Within PBEsol, SnGeSi4N8 (Pm, no. 6) (uniaxial [001] strain of -3%) is found to have a strain-induced change in total energy of 6.792 meV/atom and a uniaxial stress (tension positive) of -5.900 GPa.
CsCl-type rubidium iodide (biaxially strained by +1% in the (001) plane) was studied in r2SCAN, where its strain-induced change in total energy equals 0.652 meV/atom and its average in-plane stress (σ_xx + σ_yy)/2 (tensile > 0) equals 0.323 GPa.
A two-dimensional structure of MoSe2 (molybdenum diselenide) (uniaxially strained by +1% along a shortest lattice vector, transverse dimensions unchanged) was studied in GFN1-xTB (tight binding), where its strain-induced change in total energy equals 0.780 meV/atom and its uniaxial stress (tension positive) equals 0.751 N/m.
Zn6STe5 (Cm) (+2% biaxial strain in the (010) plane, other dimensions held) was studied in PBE, where its strain-induced change in total energy equals 6.436 meV/atom and its average in-plane stress (σ_xx + σ_yy)/2 (tensile > 0) equals 2.049 GPa.
ZrSe2 (zirconium diselenide) (P-3m1, no. 164) (uniaxial [1-100] strain of -1%) was studied in MACE-MPA-0+D3(BJ) (machine-learned potential), where its strain-induced change in total energy equals 0.796 meV/atom and its uniaxial stress (tension positive) equals -1.052 GPa.
cubic calcium titanate (Pm-3m, no. 221) (biaxially strained by +2% in the (001) plane) was studied in rigid-ion Morse (force field), where its strain-induced change in total energy equals 8.258 meV/atom and its average in-plane stress (σ_xx + σ_yy)/2 (tensile > 0) equals 5.599 GPa.
Within CHGNet 0.3.0 (machine-learned potential), diaboleite (H4Pb2CuO4Cl2) (biaxially strained by -1% in the (001) plane) is found to have a strain-induced change in total energy of 0.606 meV/atom and an average in-plane stress (σ_xx + σ_yy)/2 (tensile > 0) of -0.625 GPa.
Within PET-OMat-S (machine-learned potential), SnSiGe2 (P3m1, no. 156) (+3% strain along [11-20], no Poisson relaxation) is found to have a strain-induced change in total energy of 6.974 meV/atom and a uniaxial stress (tension positive) of 2.841 GPa.
Within PET-OMat-S (machine-learned potential), GaInPSb (P3m1, no. 156) (biaxially strained by +1.2% in the (0001) plane) is found to have a strain-induced change in total energy of 2.846 meV/atom and an average in-plane stress (σ_xx + σ_yy)/2 (tensile > 0) of 1.323 GPa.
Within PET-MAD-S 1.6 (machine-learned potential), PtCu3Al4 (P4/mmm) (-1.5% biaxial strain in the (001) plane) is found to have a strain-induced change in total energy of 1.550 meV/atom and an average in-plane stress (σ_xx + σ_yy)/2 (tensile > 0) of -1.116 GPa.
wurtzite SiGe (biaxially strained by +0.8% in the (10-10) plane) was studied in PET-OMat-S (machine-learned potential), where its strain-induced change in total energy equals 1.352 meV/atom and its average in-plane stress (σ_xx + σ_yy)/2 (tensile > 0) equals 1.266 GPa.
Within PET-OMat-S (machine-learned potential), AuRbSe (Cmcm, no. 63) (biaxially strained by +2.4% in the (100) plane) (remark: doubtful: it relaxed to a cell whose proportions differ from the given one's by over 8%) is found to have a strain-induced change in total energy of 3.008 meV/atom and an average in-plane stress (σ_xx + σ_yy)/2 (tensile > 0) of 0.502 GPa.
MnCoLi6N4 (I222, no. 23) (biaxially strained by -1.5% in the (001) plane) was studied in PET-OMat-S (machine-learned potential), where its strain-induced change in total energy equals 3.415 meV/atom and its average in-plane stress (σ_xx + σ_yy)/2 (tensile > 0) equals -4.109 GPa.
KNbO3 (potassium niobate) (Pm-3m, no. 221) (biaxially strained by +1% in the (001) plane) was studied in PET-MAD-S 1.6+D3(BJ) (machine-learned potential), where its strain-induced change in total energy equals 2.985 meV/atom and its average in-plane stress (σ_xx + σ_yy)/2 (tensile > 0) equals 3.720 GPa.
Within PET-MAD-S 1.6 (machine-learned potential), MoTi3Si3Ge (Pm, no. 6) (biaxially strained by +1.5% in the (001) plane) is found to have a strain-induced change in total energy of 5.250 meV/atom and an average in-plane stress (σ_xx + σ_yy)/2 (tensile > 0) of 3.770 GPa.
Within CHGNet 0.3.0 (machine-learned potential), Cr3KO8 (C2/m, no. 12) (uniaxial [001] strain of +2%) is found to have a strain-induced change in total energy of 0.502 meV/atom and a uniaxial stress (tension positive) of 0.520 GPa.
Within LDA, Al3P2As (Imm2, no. 44) (ε_biax = +2.4% in the (001) plane, all other strains zero) is found to have a strain-induced change in total energy of 13.24 meV/atom and an average in-plane stress (σ_xx + σ_yy)/2 (tensile > 0) of 4.121 GPa.
ZnO (zinc oxide) (uniaxial [0001] strain of -1.2%) was studied in Tersoff (force field), where its strain-induced change in total energy equals 0.782 meV/atom and its uniaxial stress (tension positive) equals -1.763 GPa.
Within PBEsol, orthorhombic perovskite barium metaplumbate (ε_biax = +2.4% in the (001) plane, all other strains zero) is found to have a strain-induced change in total energy of 12.89 meV/atom and an average in-plane stress (σ_xx + σ_yy)/2 (tensile > 0) of 5.115 GPa.
InAl5As3P3 (P1, no. 1) (uniaxial [100] strain of +2.4%) was studied in GFN1-xTB (tight binding), where its strain-induced change in total energy equals 3.125 meV/atom and its uniaxial stress (tension positive) equals 1.903 GPa.
Within PBE, CdTe (P6422) (-1% uniaxial strain along [0001]) is found to have a strain-induced change in total energy of 0.367 meV/atom and a uniaxial stress (tension positive) of -0.329 GPa.
kesterite CZTS (ε_biax = -2.4% in the (001) plane, all other strains zero) was studied in PET-OMat-S (machine-learned potential), where its strain-induced change in total energy equals 11.35 meV/atom and its average in-plane stress (σ_xx + σ_yy)/2 (tensile > 0) equals -3.954 GPa.
Within PBE+D3, Al2NP (R3m, no. 160) (+1% strain along [11-20], no Poisson relaxation) is found to have a strain-induced change in total energy of 0.872 meV/atom and a uniaxial stress (tension positive) of 1.899 GPa.
Within PBEsol, Ba3SrZr2O8 (Amm2) (+3% uniaxial strain along [001], other dimensions held) is found to have a strain-induced change in total energy of 8.177 meV/atom and a uniaxial stress (tension positive) of 5.360 GPa.